Compound & Space group & System & Functional & Remark & Result \\
\hline
GaN(0001), with three F for every four top Ga atoms & - & surface N atom (bonded to 4 Ga; 2.6 Å below the surface's top heavy atom; one of 5 alike) & PBEsol ΔSCF on r²SCAN+rVV10 geometries & its lab check passed, but had no case like this; the slab has an unscreened polarization field; the slab's own field lowers the top's lines by roughly 0.2 eV against the substrate's & N 1s relative binding energy (substrate line set to zero) -0.33 eV \\
wurtzite AlN & P63mc & Ge on Al's site next to a vacancy of Al, charge -2, atom: N with 3 Al at 1.79 Å, 2.1 Å from the defect & PBEsol ΔSCF on r²SCAN geometries & such values missed their lab check & N 1s BE shift vs. pristine crystal -2.51 eV \\
β-Si3N4 & P63/m & vacancy–C defect pair (V_N–C_Si), charge +3, on the N site with 3 Si at 1.73 Å, atom: N with 1 C at 1.40 Å and 2 Si at 1.82 to 1.84 Å, 1.4 Å from the defect & HSE06 ΔSCF on r²SCAN geometries & such values missed their lab check & nitrogen 1s core-electron binding energy minus its value at the same site in the defect-free lattice 2.67 eV; N 1s core-level binding energy shift relative to the average over N sites in the perfect crystal 2.77 eV \\
unpassivated germanium (100) in the p(2×2) tilted-dimer structure & - & N atom (in C9H24HfN3; bonded to 2 C and Hf) of the adsorbed product of the step Hf(NEtMe)4 → Hf(NEtMe)3* + NEtMe*, at a coverage of 0.78/nm² & PBEsol ΔSCF on r²SCAN+rVV10 geometries & not checked against measurements; the product may have lower forms & nitrogen 1s core-level shift (CLS) from the N site with 2 C and one Hf as nearest neighbours in an isolated Hf(NEtMe)4 molecule 0.23 eV \\
slab of Al0.25Ga0.75N with SiO2-covered polar faces & - & N atom (bonded to 4 Ga at 1.94 to 1.99 Å; 1.3 Å into the Al0.25Ga0.75N from the interface at the metal face (0001) of Al0.25Ga0.75N) in a stack & r²SCAN ΔSCF on HSE06 geometries & atoms' shifts narrowly missed their lab check; one small model of the interface & ΔEB(N 1s) referenced to the average line position inside the Al0.25Ga0.75N -0.08 eV \\
adsorbate-free Ru(0001) & - & N atom (in C2H6NSi; bonded to 2 C and Si) of reacted SiH3(NMe2) (split into C2H6NSi (on Ru) and 3 × H (on Ru)), at a coverage of 0.99/nm² & PBEsol ΔSCF on r²SCAN+rVV10 geometries & not checked against measurements; other products may be lower & core-level N 1s binding-energy shift (relative to N bonded to 2 C and Si in gaseous SiH3(NMe2), after adding the adsorbate-free surface's work function) -0.81 eV \\
bare W(110) & - & N atom (in C2H6N; bonded to 2 C, and to 2 W of the surface) of reacted Ta(NMe2)5 (split into C8H24N4Ta (on W) and C2H6N (on W)), coverage 0.88 per nm² & r²SCAN ΔSCF on r²SCAN+rVV10 geometries & not checked against measurements; other products may be lower & ΔBE(N 1s) vs. the mean BE of inequivalent N atoms bonded to 2 C and Ta in Ta(NMe2)5(g), after adding the work function Φ of the adsorbate-free surface 1.00 eV; initial-state part of the N 1s shift (relative to N bonded to 2 C and Ta in gaseous Ta(NMe2)5, the mean over its unlike such atoms, after adding the adsorbate-free surface's work function) 3.21 eV; final-state (screening) part of the N 1s shift (relative to N bonded to 2 C and Ta in gaseous Ta(NMe2)5, the mean over its unlike such atoms, after adding the adsorbate-free surface's work function) -2.21 eV \\
SiO2 over Si3N4 (model #2) & - & N atom (bonded to 3 Si at 1.71 to 1.78 Å; 1.8 Å from the defect's centre; 0.6 Å into the amorphous Si3N4 from the interface) at a Si dangling bond (backed by three N) (charge 0; spin moment 1 μB; 2.3 Å into the amorphous Si3N4 from the interface) in a stack & PBEsol ΔSCF on HSE06 geometries & atoms' shifts narrowly missed their lab check; one small model of the interface; the mean of any spin-split line & ΔBE(N 1s) vs. the interior mean of defect-free amorphous Si3N4 0.34 eV \\
surface-hydroxylated m-HfO2(-111) (2.3 OH_t and 2.3 OH_br per nm²) & - & N atom (bonded to 2 C, and to Hf of the surface) of intact adsorbed imidazole, at a coverage of 0.76/nm² & HSE06 ΔSCF on r²SCAN+rVV10 geometries & not checked against measurements & core-level N 1s binding-energy shift (relative to N bonded to 2 C in gaseous imidazole) 0.77 eV \\
adsorbate-free Ir(111) & - & N atom (bonded to 2 C and Si, and to Ir of the surface) of intact adsorbed SiMe3(NMe2), at a coverage of 0.98/nm² & r²SCAN ΔSCF on r²SCAN+rVV10 geometries & not checked against measurements & N 1s BE shift from N attached to 2 C and one Si in TMSDMA vapor, after addition of the adsorbate-free substrate's work function 0.91 eV; initial-state N 1s binding-energy shift vs. N bound to 2 C and Si in gas-phase (dimethylamino)trimethylsilane, after adding the adsorbate-free substrate's work function 3.65 eV; N 1s binding energy shift due to final-state screening (reference: nitrogen attached to 2 C and one Si in an isolated SiMe3(NMe2) molecule, after addition of the work function of the surface without adsorbate) -2.74 eV \\
4H-SiC(0001), with one OH on each top Si atom & - & N atom (in C5H9N2, which has no bond to the surface; bonded to 3 C; one of 2 alike) of reacted 1,3-dimethylimidazol-2-ylidene (turned into C5H9N2 (with H from the slab, with no bond to the surface)), coverage 1.02 per nm² & HSE06 ΔSCF on r²SCAN+rVV10 geometries & not checked against measurements; an idealized termination; other products may be lower; less sure, as electrons probably drifted into a level that the hole pulls down & core-level N 1s binding-energy shift (relative to N bonded to 3 C in gaseous IMe) 1.83 eV \\
adsorbate-free Mo(110) & - & N atom (in C2H6N; bonded to 2 C, and to 2 Mo of the surface) of the adsorbed product of the step SiMe3* → SiMe2* + Me* (earlier: SiMe3(NMe2) dissociates at its bond to NMe2), at a coverage of 0.89/nm² & r²SCAN ΔSCF on r²SCAN+rVV10 geometries & not checked against measurements; the product may have lower forms & N 1s BE shift from N attached to 2 C and one Si in TMSDMA vapor, after addition of the adsorbate-free substrate's work function -0.65 eV; initial-state N 1s binding-energy shift vs. N bound to 2 C and Si in gas-phase (dimethylamino)trimethylsilane, after adding the adsorbate-free substrate's work function 2.29 eV; N 1s binding energy shift due to final-state screening (reference: nitrogen attached to 2 C and one Si in an isolated SiMe3(NMe2) molecule, after addition of the work function of the surface without adsorbate) -2.94 eV \\
bare (110) face of RuAl & - & N atom (in C2H7NSi; bonded to 2 C and Si, and to Al of the surface) of reacted SiH3(NMe2) (split into C2H7NSi (on Al and Ru) and 2 × H (on Ru)), at a coverage of 1.00/nm² & r²SCAN ΔSCF on r²SCAN+rVV10 geometries & not checked against measurements; other products may be lower & core-level N 1s binding-energy shift (relative to N bonded to 2 C and Si in gaseous SiH3(NMe2), after adding the adsorbate-free surface's work function) -1.13 eV; initial-state part of the N 1s shift (relative to N bonded to 2 C and Si in gaseous SiH3(NMe2), after adding the adsorbate-free surface's work function) 1.59 eV; final-state (screening) part of the N 1s shift (relative to N bonded to 2 C and Si in gaseous SiH3(NMe2), after adding the adsorbate-free surface's work function) -2.72 eV \\
(101)-oriented α-cristobalite SiO2 with 4.9 × 10¹⁴ surface F atoms/cm² & - & N atom (bonded to H and 2 C, and to Si of the surface) of intact adsorbed HNMe2, at a coverage of 0.61/nm² & PBEsol ΔSCF on r²SCAN+rVV10 geometries & not checked against measurements & core-level N 1s binding-energy shift (relative to N bonded to H and 2 C in gaseous HNMe2) 2.07 eV \\
amorphous InGaZnO4 with 6.9 OH per nm² & - & N atom (in C8H25N4Sn; bonded to 2 C and Sn; one of 2 alike) of reacted Sn(NMe2)4 (turned into C8H25N4Sn (with H from the slab, on Ga and O)), coverage 0.86 per nm² & PBEsol ΔSCF on r²SCAN+rVV10 geometries & not checked against measurements; one small patch, and a learned potential made the glass; the surface is metastable, as it has a lower form; other products may be lower & N 1s core-level shift (CLS) referenced to N with 2 C and one Sn as bonded neighbors in the isolated Sn(NMe2)4 molecule -0.17 eV \\
clean (001)-oriented C54 TiSi2 surface & - & N atom (bonded to 2 C and Hf, and to Ti of the surface; one of 2 alike) of intact adsorbed Hf(NMe2)4, at a coverage of 0.64/nm² & PBEsol ΔSCF on r²SCAN+rVV10 geometries & not checked against measurements; the thin slab distorts; the surface is metastable, as it has a lower form & N 1s CLS (reference: N bonded to 2 C and Hf in gaseous Hf(NMe2)4, adsorbate-free surface WF added) -0.81 eV \\
cassiterite (SnO2) & - & Nb–N defect pair (Nb_Sn–N_O), charge 0, atom: N with 1 Nb at 1.86 Å and 2 Sn at 2.08 to 2.11 Å, part of the defect & PBEsol ΔSCF on r²SCAN geometries & such values missed their lab check & N 1s core-level shift with respect to N_O in the -1 charge state 0.99 eV \\
H-terminated Si(100)-(2×1) (one H per dimer atom) & - & N atom (in C12H30HfN3; bonded to 2 C and Hf; one of 3 alike) of the adsorbed product of the step Si-H* + Hf(NEt2)4 → Si-Hf(NEt2)3* + HNEt2, at a coverage of 0.85/nm² & HSE06 ΔSCF on r²SCAN+rVV10 geometries & not checked against measurements; the product may have lower forms & core-level N 1s binding-energy shift (relative to N bonded to 2 C and Hf in gaseous Hf(NEt2)4) 0.11 eV \\
bare Rh(111) & - & N atom (bonded to 2 C and Si, and to Rh of the surface) of intact adsorbed SiMe3(NMe2), coverage 1.01 per nm² & RPBE ΔSCF on r²SCAN+rVV10 geometries & not checked against measurements & N 1s BE shift from N attached to 2 C and one Si in TMSDMA vapor, after addition of the adsorbate-free substrate's work function 0.53 eV \\
hydroxylated (0001) surface of wurtzite ZnO with 5.6 bridging OH groups per nm² & - & N atom (in C6H18N3Sn; bonded to 2 C and Sn, and to Zn of the surface; one of 2 alike) of the adsorbed product of the step O-H* + Sn(NMe2)4 → O-Sn(NMe2)3* + HNMe2, at a coverage of 0.92/nm² & PBEsol ΔSCF on r²SCAN+rVV10 geometries & not checked against measurements; the slab has an unscreened polarization field; the product may have lower forms & N 1s core-level shift (CLS) referenced to N with 2 C and one Sn as bonded neighbors in the isolated Sn(NMe2)4 molecule -2.23 eV \\
amorphous HfO2 capacitor with TiN(001) electrodes and 5.2 excess O atoms per nm² & - & N atom (bonded to 5 Ti at 2.01 to 2.12 Å; 3.0 Å from the defect's centre; 2.2 Å into the electrode from the electrode's outer plane) at F on N's site (in the electrode's outer plane) in a stack & r²SCAN ΔSCF & atoms' shifts narrowly missed their lab check; one small model of the interface; the stack has a lower, rebuilt form; includes a wider rearrangement of the stack; atoms move off their sites & XPS binding-energy shift of N 1s from the same atom's defect-free value -0.45 eV \\
adsorbate-free Co(0001) & - & N atom (in N2; bonded to N, and to Co of the surface) of reacted N2O (split into N2 (on Co) and O (on Co)), at a coverage of 1.19/nm² & r²SCAN ΔSCF on r²SCAN+rVV10 geometries & not checked against measurements; other products may be lower & N 1s core-level shift vs. N-bonded N in gaseous N2O (adsorbate-free surface work function added to the binding energy) -3.39 eV; initial-state part of the N 1s XPS chemical shift relative to nitrogen bonded to one neighboring nitrogen in N2O vapor (work function of the surface before adsorption added) 1.05 eV; core-hole screening component of the N 1s XPS shift relative to N-bonded N in gaseous N2O after adding the work function of the surface without the adsorbate -4.44 eV \\
SiO2/4H-SiC(11-20) system with nitrogen incorporation & - & N atom (bonded to 1 H at 1.01 Å and 2 Si at 1.73 to 1.75 Å; bonded to the added H; 0.7 Å into the 4H-SiC from the interface) at a Si vacancy with added 4 H (charge 0; 1.9 Å into the 4H-SiC from the interface) in a stack & PBEsol ΔSCF on HSE06 geometries & atoms' shifts narrowly missed their lab check; one small model of the interface & XPS binding-energy shift of N 1s from the same atom's defect-free value 0.47 eV; initial-state part of the defect-induced N 1s BE shift (same atom, with vs. without the defect) -0.01 eV; final-state component of the N 1s CLS vs. the same atom in the defect-free cell 0.48 eV \\
slab of Al0.25Ga0.75N with Si3N4-covered polar faces & - & N atom (bonded to 3 Si at 1.61 to 1.73 Å; 3.4 Å from the defect's centre; 5.6 Å into the amorphous Si3N4 from the interface at the N face (000-1) of Al0.25Ga0.75N) at an N vacancy (charge 0; spin moment 1 μB; 3.4 Å into the amorphous Si3N4 from the interface at the metal face (0001) of Al0.25Ga0.75N) in a stack & r²SCAN ΔSCF on HSE06 geometries & atoms' shifts narrowly missed their lab check; one small model of the interface; the mean of any spin-split line; includes this model's interface dipole & N 1s CLS vs. the mean BE in the defect-free Al0.25Ga0.75N interior -0.11 eV \\